TASK run on carbon interstitial near the interface of nitrided SiO2 on polar 4H-SiC surfaces, 5.9 Å into the 4H-SiC from interface 1, the Si face, (0001), of 4H-SiC against nitrided SiO2, bonded to 1 C + 2 Si at charge +2, bonded to 1 C + 3 Si at charge -2 (remark: one site in one model; the same calculation in HSE06 missed its lab check) finished: effective correlation energy U (charge +1) = 0.58 eV